Computed values

When a neutral vacancy on the Te sublattice (next to 4 Bi and 2 Sb) in a sheet of Bi1 Sb1 Se2 Te1 (20 atoms/cell) is calculated with r2SCAN (remark: doubtful), the M_tot per cell is 0.222 μB and the largest atomic spin magnetic moment is 0.041 μB. We ran rev-vdW-DF2 on ordered Hf0.5Ti0.5N [Pmmn, no. 59] and found that its formation energy is -2.0 eV/atom. When Al2 Co1 Ni1 [P4/mmm, no. 123] is calculated with PBEsol, the a is 2.828 angstrom, the lattice constant c is 5.752 angstrom, the theoretical density is 6.195 g/cm³, the nearest-neighbor distance averaged over all atoms is 2.457 angstrom and the min. internuclear distance is 2.451 angstrom. When a sheet of Bi1 Sb1 Se1 Te2 [R3m, no. 160] (2 ML) is calculated with PBE0@PBE, the computed minimum direct band gap is 1.211 eV. We ran PBE on a (001) film of rubidium borohydride (slab thickness of about 10 Å, indexed in the ordered cell, H atoms nearest the surface replaced with Cl) and found that its computed minimum direct band gap is 1.338 eV. We ran optB88-vdW on Ba2 La1 O6 Ru1 [R-3, no. 148] and found that its formation energy is -2.8 eV/atom. We ran PBE on a Sn dopant on a Ga site in Al2 Ga1 In1 N4 [P-42m, no. 111] (doped at 1 in 4, biaxially strained by +1% in the (001) plane) (remark: doubtful: it includes the strain energy of another functional's geometry) and found that its substitutional energy is 2.4 eV. When a neutral vacancy on the Ti sublattice in a sheet of P1 Te2 Ti1 Zr1 (35 atoms/cell) is calculated with PBE (remark: doubtful), the work function is 5.1 eV. When I substituting for Se in Ga4SeS3 [P3m1] (under -2.4% of biaxial strain in the (0001) plane, 1 in 4) is calculated with PET-OMat-S+D3(BJ) (machine-learned potential), the substitutional energy is 0.8 eV. When C2 Hf3 N1 [I4/mmm, no. 139] is calculated with PBEsol, the a is 3.233 angstrom, the lattice constant c is 13.73 angstrom, the theoretical density is 13.27 g/cm³, the nearest-neighbor distance averaged over all atoms is 2.277 angstrom and the min. internuclear distance is 2.268 angstrom. When the (100) surface plane of Ag1 Au1 S1 [Cmcm, no. 63] (8.9 Å thick film) is calculated with HSE06@PBE, the computed E_g is 1.8 eV. We ran PBE+D3 on the (100) surface plane of ordered Mg0.5Zn0.5O [Pmn2_1, no. 31] (8.3 Å thick film) and found that its EA is 3.8 eV. We ran LDA on a sheet of Mo2 S5 Se3 W2 (remark: doubtful) and found that its EA is 4.0 eV. When a (001) film of ruthenium (film thickness ~10 Å) is calculated with LDA, the density of states within about 0.2 eV of the Fermi energy is 1.540 states/eV per atom. We ran r2SCAN on a neutral vacancy on the Pd sublattice (14-fold site) in Al2 Pd3 [I4/mmm, no. 139] (25-atom supercell, Al-rich conditions) and found that its formation energy E_f is 0.3 eV. When the (110) surface of rock-salt ZnO [Fm-3m] (7.6 Å film) is calculated with PBEsol, the work function is 5.0 eV. When ZnO (P63mc) is measured, the work function is 4.6 eV (catalyst support, n-type).